At the r2SCAN+rVV10 level, Zn2GaPN4 (I-4) shows a volume of 10.5 Å³ per atom.
According to LDA, CsCl-type cobalt monosilicide (Pm-3m) (+6.75% shear strain between [001] and [110]) has a net moment of 0.09 μB per atom.
According to PBEsol, Pb2CdSnS4 (R-3m) has a lowest optical phonon at the zone centre (negative if imaginary) of 41.91 cm⁻¹.
According to HSE06, GaAlB2P4 (Amm2) (on the lattice of GaAlB2As4) has a calculated band gap of 1.70 eV.
According to LDA, Ga2S2Te (I41md) (remark: doubtful: it includes the strain energy of another functional's geometry) has an energy of formation of -0.60 eV per atom.
At the PBEsol level, K2PdS2 (Cmc21) shows a mean electron mass of 0.74 electron masses.
According to HSE06, Hf2ZrTi3N6 (C2/m) (at 12 GPa) has a calculated band gap of 0.00 eV.
At the PBEsol level, MgZn2S2Se (P3m1) shows a static permittivity of 8.6.
According to HSE06, ScZrRuFe (F-43m) (-2.25% biaxial strain in the (001) plane, other dimensions held) has a lowest optical phonon at the zone centre (negative if imaginary) of 212.8 cm⁻¹.
At the HSEsol level, orthorhombic NiGe (Pnma) (-2% uniaxial strain along [001]) shows a density of states within about 0.2 eV of the Fermi level of 0.185 states/eV per atom, an energy relative to the unstrained cell of 2.267 meV/atom and a uniaxial stress, positive in tension of -2.852 GPa.
According to N12, Pd2PtAg (P4/mmm) has a lowest optical phonon at the zone centre (negative if imaginary) of 102.0 cm⁻¹.
At the PBEsol level, Cu2InGaSe2S2 (Fmm2) shows an energy of formation of -0.49 eV per atom.